Simulation summary

## intermetallic Hf4MoPd3 (P4/mmm), (110) surface, 4.6 Å thick
HSE06 results
average DOS within approximately ±0.2 eV of the Fermi level: 0.638 states/eV per atom